Simulation summary

HSE06 run on m-HfO2, Mg replacing Hf paired with W replacing Hf, q = -2, S = 1, approximate C1 symmetry finished: net spin on all the Hf atoms = 0.07 electrons, net spin on all the Mg atoms = 0.00 electrons, net spin on all the O atoms = 0.43 electrons, net spin on all the W atoms = 1.50 electrons
HSE06-D3(BJ)//r2SCAN+rVV10 run on α-cristobalite SiO2(101) with a single-silanol density of 4.9 nm⁻², reaction O-H* + LaCp3 → O-La(C5H5)2* + CpH (first ligand exchange), in-plane supercell area of 1.63 nm² (remark: r2SCAN+rVV10 missed its lab check on barriers) finished: activation barrier (from the adsorbed state) = 0.78 eV, transition-state energy (relative to the separated reactants) = -0.88 eV, reverse barrier (from the adsorbed products) = 0.48 eV